{"compound": "interstitial C impurity at the (1 4̄ 0)/(1̄0 2̄ 7) asymmetric Σ51 boundary, 48.9°, in bcc Mo", "system": "position 117 in the MLIP stability order of 123 sites (most stable = 1), coverage of 0.81 solute atoms per nm²", "method": "LAK + Landauer transport", "remark": "the same calculation in r2SCAN missed its lab check on pure metals' clean boundaries", "ΔRA relative to the clean boundary [fΩ m²]": 0.043, "RA product [fΩ m²]": 1.11, "mean reflection coefficient for electrons arriving from the (1 4̄ 0) grain [%]": 57.4, "mean reflection coefficient for electrons arriving from the (1̄0 2̄ 7) grain [%]": 55.4, "areal Landauer conductance [×10¹⁵ S/m²]": 0.5088}